Calculated properties

When the (001) face of orthorhombic Nb2CN (space group Pmmn, no. 59) (slab thickness = 18.8 Å) is calculated with DFT (PBEsol), the vacuum work function is 3.53 eV.